DFT results

crystal	symmetry	case	theory	remark	result
Ru(0001), with a full layer of H in fcc hollows	-	surface Ru atom (bonded to 2 H and 9 Ru, and to S of the adsorbate; 0.1 Å above the adsorbate-free surface's top heavy atom; one of 3 alike) beside reacted COS (turned into CHOS (with H from the slab, on Ru)), coverage 0.99 per nm²	r2SCAN on r2SCAN+rVV10 geometries	other products may be lower	net Bader charge of the ruthenium atom in the ground state 0.20 e; QTAIM charge of Ru in the presence of the core hole, including the hole's charge -0.12 e; max–min spread in initial-state Ru 3d5/2 chemical shifts among like atoms 0.11 eV
Pca21-phase HfO$_{2}$ doped with 6.25% La and 6.25% Gd (cation-site basis) and containing 3.12% compensating O vacancies (O-site basis)	-	zero stress, single Hf$_{28}$La$_{2}$Gd$_{2}$O$_{62}$ SQS, homogeneous polarization switching via the tetragonal phase	r2SCAN+rVV10	this method missed its lab check; includes an atom's hop to another site; real films switch at far lower fields	intrinsic E$_{c}$ from the steepest slope of the path (forward) 9.2 MV/cm; E$_{c}$,int from the path's maximum slope, backward direction 8.8 MV/cm
a-Al$_{2}$O$_{3}$ (7.2 OH/nm²)	-	reaction [C2H5S2]* + MoO2Cl2 → Cl* + [C2H5S2]MoO2Cl at a full inhibitor layer of 1,2-ethanedithiol (bound by ethanedithiol + OH* → C2H5S2* + H2O; 2.7 per nm²), 10 Pa gas pressure, 1.11 nm² cell	transition-state theory on r2SCAN+rVV10	not checked against measurements; an unconfirmed saddle; one patch of a glass that a learned potential made; the slab has a lower form; with estimated vibrations	activation energy of the reaction from the adsorbed state, from the local Arrhenius slope at 400 °C 0.56 eV; lg(A/s⁻¹) for the forward reaction of the adsorbed reactant, T = 400 °C 13.2; log10 of the surface reaction rate constant relative to the adsorbed state, k in s⁻¹, T = 400 °C 9.0; log10 of the reaction probability at 400 °C -2.1
dissociative electron attachment to gas-phase SnH(NH$_{2}$)$_{2}$ yielding H⁻ and Sn(NH$_{2}$)$_{2}$	-	-	ωB97M-V//ωB97X-D3(BJ)	not checked against measurements	thermochemical threshold E$_{th}$(0 K) 0.28 eV
amorphous InGaZnO$_{4}$ with a low mass density of 4.75 g cm⁻³	-	O atom (of a hydroxyl; neighbours Ga at 1.81 Å (which has 4 O), Zn at 1.96 Å (4 O); H at 1.034 Å; 1.03 Å from the defect) at interstitial H (charge +1; as a hydroxyl; nearest metals Ga at 2.2 Å, Zn at 2.3 Å, Zn at 2.4 Å, In at 3.1 Å and Ga at 3.1 Å)	r2SCAN	such values missed their lab check; a learned potential made the glass; includes a lasting rearrangement of the glass	¹⁷O NMR quadrupolar coupling parameter C_Q 5.07 MHz; η$_{Q}$ 0.24
the aqueous oxidation of the Si-Ge bond of SiH2(GeH3)-GeH3 (a cluster model of SiGe) by H2O2	-	3 further explicit waters, etchant at 1 mol/L, multistep oxidation	DLPNO-CCSD(T)/CBS//B3LYP-D4 plus ωB97M-V/SMD solvation	this method missed its lab check; in ωB97M-V/SMD it lies below a neighboring minimum, so is no barrier from that side	relative Gibbs free energy of TS1 (Si-O bond forming and 2 H transfers, 25 °C, separated reactants set to zero) 113.6 kJ mol⁻¹
amorphous indium gallium zinc oxide with an atomic ratio of In:Ga:Zn = 1:1:2	-	O atom (bonded to 1 In, 1 Ga and 2 Zn; 3.98 Å from the defect) at interstitial H (charge +1; as a hydroxyl; nearest metals Zn at 2.4 Å, Zn at 2.6 Å, Zn at 2.9 Å, In at 2.9 Å and In at 3.4 Å)	LAK on r2SCAN geometries	such values missed their lab check; a learned potential made the glass; the sign means little, as η is near 1	¹⁷O NMR quadrupolar coupling parameter C_Q 3.40 MHz
gas-phase dissociative ionization e⁻ + GaEtCl → GaCl + C2H5⁺ + 2 e⁻	-	-	r2SCAN-D4//ωB97X-D3(BJ)	not checked against measurements	thermochemical threshold E$_{th}$(0 K) 8.98 eV
gas-phase reaction Ga(OMe)3 → Ga(OMe)2 + OMe	-	-	PBE0-D3(BJ)	-	interatomic distance from gallium to the oxygen atom of the leaving ligand in the reactant 1.760 angstrom; total Wiberg-Mayer bond index to the leaving ligand 0.84; relaxed force constant of the dissociating bond 395 N/m; QTAIM charge of the leaving ligand in the reactant -0.63 e; ΔE$_{elec}$ for dissociation into unrelaxed fragments 366 kJ mol⁻¹
the aqueous cleavage of the Si-Br bond of SiH(SiH3)2-Br (a cluster model of silicon after a halogen's etch) by HF2⁻	-	3 further explicit waters, etchant at 1 mol/L, associative path	ωB97M-V/SMD//B3LYP-D4	this method missed its lab check	gas-phase electronic energy component of the Gibbs free energy of activation at 25 °C 60.0 kJ mol⁻¹; ΔΔG‡_solv (continuum model, 25 °C) 25.2 kJ mol⁻¹; ΔZPVE term in ΔG‡ (25 °C) -10.4 kJ mol⁻¹; finite-temperature enthalpy correction to the Gibbs free energy barrier (without ZPVE) at 25 °C 3.7 kJ mol⁻¹; entropy term (-TΔS) of the free energy barrier at 25 °C -9.4 kJ mol⁻¹
gas-phase reaction Cr(thd)3 → Cr(thd)2 + thd	-	thd: 2,2,6,6-tetramethyl-3,5-heptanedionato	ωB97M(2)//PBE0-D3(BJ)	not checked against measurements	bond strength as the dissociation enthalpy at T = 298 K 365.9 kJ mol⁻¹
As2Se3	C2/m	interstitial Mg	DD-RSH-CAM	a lower state may be missing; this method missed its lab check	(2+/0) transition level above the valence band 0.93 eV; (2+/0) transition level below the conduction band 0.01 eV